Simulation summary

| Formula | Symmetry | System | Theory | Calculated smallest direct gap [eV] |
|---|---|---|---|---|
| orthorhombic ordered Sn0.5Ge0.5O2 | Pmn21, no. 31 | - | PBE | 0.672 |
| Ba2HfZrO6 | P4/mmm | +2.25% uniaxial strain along [001], other dimensions held | HSE06@PBE | 5.336 |